Calculated properties

r²SCAN gives Ni incorporated on the Pt sublattice (Ni<sub>Pt</sub>) (site 4 of 4) in Pt<sub>4</sub>RuLa<sub>7</sub> in Cm (1/12 substitution) a DOS within ~0.4 eV of E<sub>F</sub> of 0.730 states/eV per atom.
vdW-DF-C09 predicts that a neutral vacancy on the Mo sublattice (V<sub>Mo</sub>) (site 1 of 2) in Mo<sub>2</sub>WNbC<sub>2</sub> in P2<sub>1</sub> (24-atom supercell) has a DOS within ~0.4 eV of E<sub>F</sub> of 0.491 states/eV per atom.
GGA-PBEsol predicts that Br incorporated on the Se sublattice (Br<sub>Se</sub>) in a sheet of VZr<sub>2</sub>Se<sub>6</sub> (1/24 substitution) has a DOS within ~0.4 eV of E<sub>F</sub> of 0.437 states/eV per atom, a spin polarisation in the vicinity of the Fermi level of 69.10 % and a max. atomic spin moment m<sub>s</sub> of 1.286 μB.
GAM gives a neutral vacancy on the Ba sublattice (V<sub>Ba</sub>) (site 2 of 3) in BiBa<sub>7</sub>Sb<sub>2</sub>O<sub>2</sub> in I4/mmm (24-atom supercell) a DOS within ~0.4 eV of E<sub>F</sub> of 0.124 states/eV per atom.
SG4 predicts that Al<sub>2</sub>Mg in Fddd has a DOS within ~0.4 eV of E<sub>F</sub> of 0.423 states/eV per atom.
r2SCAN+rVV10 gives Co<sub>4</sub>Ir<sub>3</sub> in I4/mmm a DOS within ~0.4 eV of E<sub>F</sub> of 1.062 states/eV per atom, a spin polarisation in the vicinity of the Fermi level of -43.74 % and a max. atomic spin moment m<sub>s</sub> of 2.114 μB.
MS-PBEl gives In incorporated on the Mg sublattice (In<sub>Mg</sub>) (next to 4 Mg and 4 Zr) in RhZrMg<sub>2</sub> in F-43m (1/16 substitution) a DOS within ~0.4 eV of E<sub>F</sub> of 0.771 states/eV per atom.
HSE12 gives Sb substituting for Sn in Au4Sn3 in I-43d (1 in 12) a DOS within ~0.4 eV of E<sub>F</sub> of 0.304 states/eV per atom.
HSE predicts that Mo<sub>6</sub>VNb in Amm2 has a DOS within ~0.4 eV of E<sub>F</sub> of 0.400 states/eV per atom.
HISS gives B incorporated on the Te sublattice (B<sub>Te</sub>) in NiAs-type ScTe in P6<sub>3</sub>/mmc (dopant: B, 5.56%) a DOS within ~0.4 eV of E<sub>F</sub> of 0.418 states/eV per atom.
HISS predicts that Ti incorporated on the Zr sublattice (Ti<sub>Zr</sub>) (5-fold site) in Zr<sub>4</sub>N<sub>3</sub> in P-1 (1/16 substitution) has a DOS within ~0.4 eV of E<sub>F</sub> of 0.308 states/eV per atom.
r2SCAN+SOC predicts that AlPd<sub>4</sub>YMg<sub>2</sub> in R-3m has a DOS within ~0.4 eV of E<sub>F</sub> of 0.373 states/eV per atom.
r2SCAN+SOC gives a neutral Pt vacancy (10-fold site) in Pt5InBi in P4/mmm (28-atom cell) a DOS within ~0.4 eV of E<sub>F</sub> of 0.390 states/eV per atom.
GGA-PBEsol predicts that CoIrTa in P6<sub>3</sub>/mmc has a DOS within ~0.4 eV of E<sub>F</sub> of 0.664 states/eV per atom, a Hill-averaged shear modulus G<sub>H</sub> of 134.1 GPa, an isotropic Young's modulus in the Voigt–Reuss–Hill (VRH) scheme of 350.5 GPa, an elastic stiffness c11 of 512.2 GPa, an elastic stiffness c12 of 253.2 GPa and an elastic stiffness c13 of 157.7 GPa.
r²SCAN gives Al<sub>4</sub>HfSc in F-43m a DOS within ~0.4 eV of E<sub>F</sub> of 0.367 states/eV per atom.
LDA predicts that Mo<sub>3</sub>TaSe<sub>8</sub> in Pm has a DOS within ~0.4 eV of E<sub>F</sub> of 0.343 states/eV per atom.
GGA-PBEsol gives Ti<sub>2</sub>ZrSi<sub>2</sub> in P4/mbm a DOS within ~0.4 eV of E<sub>F</sub> of 0.710 states/eV per atom and a ΔH<sub>mix</sub> relative to Ti<sub>3</sub>Si<sub>2</sub> (P4/mbm) and Zr<sub>3</sub>Si<sub>2</sub> (P4/mbm) of 52.86 meV per atom.
SOGGA11 predicts that Sn<sub>4</sub>Ni<sub>3</sub>PdSr<sub>2</sub> in P-4m2 has a DOS within ~0.4 eV of E<sub>F</sub> of 0.621 states/eV per atom.
r2SCAN+rVV10 predicts that a neutral Nb-on-Ga antisite in Nb6PdGa in Pm-3 (32-atom cell) has a DOS within ~0.4 eV of E<sub>F</sub> of 1.077 states/eV per atom.
r2SCAN+SOC predicts that a neutral H interstitial in Sc8As3Te4S in R-3m (32-atom cell) has a DOS within ~0.4 eV of E<sub>F</sub> of 0.434 states/eV per atom.
optB86b-vdW predicts that Ti2InN in P63/mmc has a DOS within ~0.4 eV of E<sub>F</sub> of 0.542 states/eV per atom.
r2SCAN+D3(BJ)-ATM gives a neutral H interstitial (H<sub>i</sub>) in PtLa<sub>4</sub> in I4/m (25-atom supercell) a DOS within ~0.4 eV of E<sub>F</sub> of 1.142 states/eV per atom.
HSE gives a neutral vacancy on the W sublattice (V<sub>W</sub>) (6-fold site) in AlWNb<sub>2</sub>C<sub>2</sub> in P3m1 (48-atom supercell) a DOS within ~0.4 eV of E<sub>F</sub> of 0.276 states/eV per atom.
r2SCAN+SOC gives a Cu substitutional (Cu<sub>Ag</sub>) in hcp Ag (1/36 substitution) a DOS within ~0.4 eV of E<sub>F</sub> of 0.268 states/eV per atom.